Calculated properties

cesium ferrate [Pnma, no. 62] / DFT (r2SCAN) / theoretical density: 4.36 g/cc / decomposition energy (negative if stable): -151 meV per atom / E_coh: 4.07 eV atom⁻¹